Simulation summary

| compound | symmetry | case | theory | V/N [Å³ per atom] |
|---|---|---|---|---|
| InSn | Cmme | - | DFT (PBE) | 28.0 |
| Hg2STe | P-4m2 | +0.5% uniaxial strain along [001] | PBE+D4+SOC | 30.2 |
| Cd2SSe | C2/m | -0.75% biaxial strain in the (100) plane | DFT (PBE) | 22.1 |
| HfTiGe2Si2 | F222 | - | DFT (PBEsol) | 15.6 |
| CuNi4FeS8 | F-43m | -1% uniaxial strain along [111] | DFT (PBEsol) | 14.5 |
| Co2GeSi | P2_1 | - | DFT (PBE) | 11.7 |
| Sc4AlInN6 | C2/m | +0.5% uniaxial strain along [010] | DFT (PBEsol) | 11.0 |
| MnFe2Ni9 | P4/mmm | - | MACE-MPA-0 (machine-learned potential) | 11.3 |